Al1 Cr1 Fe1 O4 (No. 15)
functional: r2SCAN+U and HSE06
position of the strongest infrared absorption band: 427 cm⁻¹
IR intensity of the most intense mode: 885 km/mol
total infrared absorption intensity: 5458 km/mol
largest ω_LO among the polar modes: 766 cm⁻¹

palladium(IV) oxide (No. 164)
functional: r2SCAN+rVV10 and r2SCAN
position of the strongest infrared absorption band: 540 cm⁻¹
IR intensity of the most intense mode: 1980 km/mol
total infrared absorption intensity: 2013 km/mol
largest ω_LO among the polar modes: 638 cm⁻¹

Ba4AgAuO6 (Cmcm)
functional: r2SCAN
position of the strongest infrared absorption band: 505 cm⁻¹
IR intensity of the most intense mode: 1076 km/mol
total infrared absorption intensity: 6573 km/mol
largest ω_LO among the polar modes: 607 cm⁻¹

barium copper sulfide fluoride (No. 129)
functional: r2SCAN
position of the strongest infrared absorption band: 148 cm⁻¹
IR intensity of the most intense mode: 425 km/mol
total infrared absorption intensity: 1106 km/mol
largest ω_LO among the polar modes: 374 cm⁻¹

Cl4 Na1 Sc1 (No. 60)
functional: r2SCAN+rVV10 and r2SCAN
position of the strongest infrared absorption band: 275 cm⁻¹
IR intensity of the most intense mode: 386 km/mol
total infrared absorption intensity: 1443 km/mol
largest ω_LO among the polar modes: 387 cm⁻¹

BaNiP2O7 (P-1)
functional: r2SCAN+U and HSE06
position of the strongest infrared absorption band: 1066 cm⁻¹
IR intensity of the most intense mode: 1312 km/mol
total infrared absorption intensity: 6879 km/mol
largest ω_LO among the polar modes: 1259 cm⁻¹

Al2 Ca1 Se4 (No. 66)
functional: r2SCAN+rVV10 and r2SCAN
position of the strongest infrared absorption band: 325 cm⁻¹
IR intensity of the most intense mode: 653 km/mol
total infrared absorption intensity: 2470 km/mol
largest ω_LO among the polar modes: 418 cm⁻¹

Cr1 Mg1 N4 Sr2 (No. 59)
functional: r2SCAN
position of the strongest infrared absorption band: 710 cm⁻¹
IR intensity of the most intense mode: 2473 km/mol
total infrared absorption intensity: 8655 km/mol
largest ω_LO among the polar modes: 951 cm⁻¹

zinc monoxide (No. 186)
functional: r2SCAN
position of the strongest infrared absorption band: 394 cm⁻¹
IR intensity of the most intense mode: 668 km/mol
total infrared absorption intensity: 1012 km/mol
largest ω_LO among the polar modes: 563 cm⁻¹
measured: ZnO (wurtzite, P63mc): zone-centre LO phonon = 575 cm⁻¹ (single crystal, 298 K, A1, Raman scattering)

Cs1 Cu1 O1 (No. 63)
functional: r2SCAN+rVV10 and r2SCAN
position of the strongest infrared absorption band: 571 cm⁻¹
IR intensity of the most intense mode: 286 km/mol
total infrared absorption intensity: 588 km/mol
largest ω_LO among the polar modes: 657 cm⁻¹

As1 Co1 O6 Sb1 (No. 163)
functional: r2SCAN+U and HSE06
position of the strongest infrared absorption band: 538 cm⁻¹
IR intensity of the most intense mode: 2564 km/mol
total infrared absorption intensity: 5946 km/mol
largest ω_LO among the polar modes: 745 cm⁻¹

B1 Ba3 O3 P1 (No. 194)
functional: r2SCAN
position of the strongest infrared absorption band: 1201 cm⁻¹
IR intensity of the most intense mode: 3564 km/mol
total infrared absorption intensity: 6363 km/mol
largest ω_LO among the polar modes: 1246 cm⁻¹